First-principles data

- R3m InGaZnO₄ with 25% of the Zn atoms replaced by Sn (3.1×10²¹ cm⁻³), periodically doped crystal, Ga and Zn segregated by layer, neutral dopants in a Cs configuration, cell held at the pristine r2SCAN size and shape, no spin-orbit interaction: r²SCAN (remark: not checked against measurements; the host is distorted throughout the cell; another form is close in energy, and other methods may prefer it) theoretical band centre of the Sn s gap band above the VBM 2.47 eV, theoretical bottom of the Sn s in-gap level, above E_VBM 2.01 eV, theoretical E_top − E_VBM of the Sn s in-gap band 2.69 eV, degree of filling of the Sn s level within the gap 100 %, Sn s gap level, fraction on Sn 30 %